MnCuZn6 [P4/mmm], +2% biaxial strain in the (001) plane / LDA / electronic DOS in a window of about ±0.2 eV centered on the Fermi energy 0.340 states/eV per atom / electron spin polarization in an energy window around EF -19.81 % / largest local spin magnetic moment μ_spin 2.786 Bohr magnetons
NiFeYBaO5 [P4mm] / LDA (remark: doubtful: it includes the strain energy of another functional's geometry) / E_form -2.42 eV per atom
Ag2Ba3P4 [C2/m] / PBEsol / E_form -0.77 eV per atom
PbGe2Si5 [Pmm2], uniaxial strain ε = +2.4% along [001] / r²SCAN / lattice parameter a 3.974 Å / unit-cell edge length b 3.971 Å / c-axis lattice parameter 11.67 Å / theoretical density 4.445 g/cm3 / mean nearest-neighbour (NN) spacing 2.435 Å / first-shell Pb bond distance (max.) 2.622 Å
GaZnSiN3 [Cc] / MACE-MPA-0 (machine-learned potential) / incompressibility 177 GPa
C6H9BF3NO [P21/c] / rVV10 / computed lowest direct band-gap energy E_dir 3.756 eV
tetragonal CHN [I4mm] / HSE06+D3 / computed lowest direct band-gap energy E_dir 8.810 eV / hole effective mass mh* harmonically averaged over directions 2.882 m_e
AlInPAs [P3m1], lattice parameters set to InAlPSb values / r²SCAN / elastic tensor component C33 101.7 GPa / elastic tensor component C44 29.75 GPa / ν (Hill average) 0.167 / vL (polycrystal) 4.785 km/s / polycrystalline transverse sound velocity 3.025 km/s / Debye temperature from elastic wave velocities 329.2 K